monoclinic WMn₂N₃ (Cm) / r2SCAN / rigidity modulus 50 GPa / Young modulus 134 GPa
cubic AuNi₃H (Pm-3m) / r2SCAN / ρ 12.22 g cm⁻³ / formation energy with respect to competing phases 74 meV per atom / E_coh 3.88 eV atom⁻¹ / DOS at E_F 0.86 per eV per atom